First-principles data

r2SCAN+D4 predicts that Ga4TeSe2S (P3m1) (remark: doubtful: it includes the strain energy of another functional's geometry) has an enthalpy of mixing ΔH_mix from the P3m1 end members Ga₄TeSe₃ and Ga₄TeS₃ of 4.849 meV/atom.